According to DFT-r2SCAN, the 13 O atoms (those within 4 Å of the defect) at an O vacancy (charge +2; the missing O was bonded to 3 Ga; nearest metals Ga at 2.1 Å, Ga at 2.4 Å, Ga at 2.5 Å, In at 3.2 Å and Ga at 3.3 Å) in a-InGaO (In:Ga = 1:2) (remark: not checked against measurements; a learned potential made the glass; without the cell's charged background, about 0.2 eV higher per unit of positive charge) has a site-averaged initial-state O 1s CLBE shift relative to the same sites without the defect of 0.21 eV.
According to DFT-r2SCAN, the 102 O atoms in amorphous In-Ga-Zn oxide (In:Ga:Zn = 3:2:1) (defect-free, quenched sample 6) (remark: not checked against measurements; a learned potential made the glass) has a mean initial-state ΔE_B(O 1s) for the 12 sites with 3 In + 1 Zn coordination (zero at the mean of all O sites) of -0.05 eV, an average initial-state O 1s binding energy shift of the 6 atoms coordinated by 4 In, relative to the average over all O atoms of -0.09 eV, a mean initial-state ΔE_B(O 1s) for the 13 sites with 1 In + 2 Ga coordination (zero at the mean of all O sites) of 0.14 eV and an average O 1s binding energy of the 10 atoms bound to 1 In, 1 Ga and 1 Zn relative to that of all O atoms (initial-state approximation) of -0.14 eV.
At the DFT-r2SCAN level, the 12 O atoms (those within 4 Å of the defect) at an O vacancy holding one H (charge +1; as H on metal; the missing O was bonded to 2 Ga and 2 Zn; nearest metals Zn at 1.8 Å, Ga at 1.9 Å, Ga at 2.4 Å, Zn at 2.4 Å and Ga at 3.5 Å) in amorphous In-Ga-Zn oxide (In:Ga:Zn = 1:3:6) (remark: not checked against measurements; a learned potential made the glass; without the cell's charged background, about 0.2 eV higher per unit of positive charge) shows a site-averaged initial-state O 1s CLBE shift relative to the same sites without the defect of 0.07 eV.
At the DFT-r2SCAN level, the 13 O atoms (those within 4 Å of the defect) at an O vacancy (charge 0; the missing O was bonded to 3 Ga; nearest metals Ga at 1.7 Å, Ga at 1.7 Å, Ga at 2.1 Å, Ga at 3.1 Å and Ga at 3.2 Å) in amorphous Ga₂O₃ (remark: not checked against measurements; a learned potential made the glass) shows a site-averaged initial-state O 1s CLBE shift relative to the same sites without the defect of -0.03 eV.
According to PBEsol on r²SCAN geometries, the model's 6 O atoms bonded to two Zr and one Pt in the amorphous ZrO2 in a stack of pair of Pt(111) electrodes separated by amorphous ZrO₂ (remark: atoms' shifts narrowly missed their lab check; one small model of the interface; the shift's zero is unsure by a few tenths of an eV) has a mean initial-state ΔE_B(O 1s) relative to the mean E_B at 3–5.5 Å from the metal in amorphous ZrO₂ of 0.60 eV, a minimum initial-state ΔE_B(O 1s) relative to the mean E_B at 3–5.5 Å from the metal in amorphous ZrO₂ of 0.50 eV and a maximum O 1s initial-state CLS with respect to the average line position 3–5.5 Å from the metal in a-ZrO₂ of 0.71 eV.
At the DFT-r2SCAN level, the 12 non-hydroxyl O atoms (those within 4 Å of the defect) at interstitial H (charge -1; as a hydroxyl; nearest metals Zn at 2.5 Å, Zn at 2.6 Å, In at 2.7 Å, In at 2.7 Å and In at 2.8 Å) in a-InZnO (In:Zn = 5:1) (remark: not checked against measurements; a learned potential made the glass; it may ionize in a larger cell; metals trap two of the electrons, and in HSE06 such forms are almost never as stable as charge +1; without the cell's charged background, about 0.2 eV higher per unit of positive charge) shows a site-averaged initial-state O 1s CLBE shift relative to the same sites without the defect of 0.03 eV.
At the DFT-r2SCAN level, the 12 O atoms (those within 4 Å of the defect) at an O vacancy (charge 0; the missing O was bonded to 3 In; nearest metals In at 1.6 Å, In at 1.8 Å, In at 2.3 Å, Ga at 3.6 Å and In at 3.8 Å) in a-InGaO (In:Ga = 3:1) (remark: not checked against measurements; a learned potential made the glass) shows a site-averaged initial-state O 1s CLBE shift relative to the same sites without the defect of 0.04 eV.
At the DFT-r2SCAN level, the 12 non-hydroxyl O atoms (those within 4 Å of the defect) at interstitial H (charge -1; as a hydroxyl; nearest metals Ga at 2.3 Å, Zn at 2.6 Å, Ga at 2.6 Å, In at 2.8 Å and Zn at 2.9 Å) in amorphous In-Ga-Zn-O (In:Ga:Zn = 1:4:1) (remark: not checked against measurements; a learned potential made the glass; metals trap two of the electrons, and in HSE06 such forms are almost never as stable as charge +1; includes a lasting rearrangement of the glass; without the cell's charged background, about 0.2 eV higher per unit of positive charge) shows a site-averaged initial-state O 1s CLBE shift relative to the same sites without the defect of -0.14 eV.
According to DFT-r2SCAN, the 12 non-hydroxyl O atoms (those within 4 Å of the defect) at interstitial H (charge -1; as a hydroxyl; nearest metals In at 2.1 Å, In at 2.4 Å, In at 2.4 Å, In at 2.7 Å and In at 2.8 Å) in amorphous In-Ga oxide (In:Ga = 2:1) (remark: not checked against measurements; a learned potential made the glass; the structure isn't a minimum in HSE06; it may ionize in a larger cell; metals trap two of the electrons, and in HSE06 such forms are almost never as stable as charge +1; without the cell's charged background, about 0.2 eV higher per unit of positive charge) has a site-averaged initial-state O 1s CLBE shift relative to the same sites without the defect of -0.07 eV.
According to DFT-r2SCAN, the 10 O atoms (those within 4 Å of the defect) at an O vacancy holding one H (charge +1; as H on metal; the missing O was bonded to 1 Ga and 2 Zn; nearest metals Ga at 1.8 Å, Zn at 1.9 Å, Zn at 2.4 Å, Zn at 3.3 Å and Zn at 3.4 Å) in a-GaZnO (Ga:Zn = 1:2) (remark: not checked against measurements; a learned potential made the glass; without the cell's charged background, about 0.2 eV higher per unit of positive charge) has a site-averaged initial-state O 1s CLBE shift relative to the same sites without the defect of 0.24 eV.
According to DFT-r2SCAN, the 13 non-hydroxyl O atoms (those within 4 Å of the defect) at interstitial H (charge +1; as a hydroxyl; nearest metals Zn at 2.4 Å, In at 2.5 Å, In at 2.6 Å, In at 2.7 Å and In at 3.0 Å) in amorphous In-Ga-Zn-O (In:Ga:Zn = 5:1:6) (remark: not checked against measurements; a learned potential made the glass; the structure isn't a minimum in HSE06; without the cell's charged background, about 0.2 eV higher per unit of positive charge) has a site-averaged initial-state O 1s CLBE shift relative to the same sites without the defect of 0.16 eV.